First-principles data

Crystal  Theory  Result
Pt3Ag/Rh(111) at +0.8% strain, 90 °C  VASP (RPBE)  mean d-band energy -2.23 eV; min. ΔEex with the 2nd layer 0.42 eV; stretching frequency ν(M–CO) at the on-top site 475 cm-1; temperature of desorption 320 K; degree of surface coverage by CO 0.25 ML
Pt/Pd/Rh(111) under −2% strain at 150 °C  Ours   (PBE)  mean d-band energy -2.51 eV; min. ΔEex with the 2nd layer 0.09 eV; stretching frequency ν(M–CO) at the on-top site 484 cm-1; temperature of desorption 409 K; degree of surface coverage by CO 0.25 ML
Ir3Pt on Ru(0001)  RPBE  mean d-band energy -2.12 eV; min. ΔEex with the 2nd layer 0.20 eV; deviation of OH above the scaling line 0.09 eV
Pd3Rh overlayer on Pt(111) with an interlayer of Rh  Ours   (PBE)  mean d-band energy -2.11 eV